{"formula": "HgSn3SbAs", "sg": "P21/m", "case": "(001) surface, 8.9 Å film", "xc": "PBEsol+D3(BJ)", "work function [eV]": 4.25}
{"formula": "copper molybdate-III (001)", "sg": "No. 2", "case": "11.6 Å film", "xc": "HSE06", "remark": "not the ground state", "ionization potential [eV]": 8.09}
{"formula": "MgGaAlSe2Te2", "sg": "P1", "case": "S substituting for Se (site 2 of 2), 25% S", "xc": "GW (G₀W₀@PBE)", "computed widest gap near the Fermi level [eV]": 2.794, "computed gap between filled and empty levels [eV]": 2.794}
{"formula": "orthorhombic ScAg2Zn", "sg": "No. 63", "xc": "mTASK", "computed band gap [eV]": 0.00}